DFT results

When the encounter complex in the gas-phase protolytic reaction of Ga(C2H5)3 with PH3 yielding Ga(C2H5)2(PH2) and C2H6 (singlet) is calculated with ωB97X-D3(BJ), the Ga-C distance (bond that the reaction breaks) is 1.99 Å, the Ga-C Mayer bond order (bond that the reaction breaks) is 0.99, the H-P distance (bond that the reaction breaks) is 1.41 Å, the H-P Mayer bond order (bond that the reaction breaks) is 0.97, the Ga-P distance (bond that the reaction forms) is 2.59 Å and the Ga-P Mayer bond order (bond that the reaction forms) is 0.35.

We ran ωB97X-D3(BJ) on the encounter complex in the gas-phase protolytic reaction of Ga(C2H5)(CH3O)2 with CH3OH yielding Ga(CH3O)3 and C2H6 (singlet) and found that its Ga-C distance (bond that the reaction breaks) is 1.96 Å, its Ga-C Mayer bond order (bond that the reaction breaks) is 1.04, its H-O distance (bond that the reaction breaks) is 0.98 Å, its H-O Mayer bond order (bond that the reaction breaks) is 0.91, its Ga-O distance (bond that the reaction forms) is 2.11 Å and its Ga-O Mayer bond order (bond that the reaction forms) is 0.38.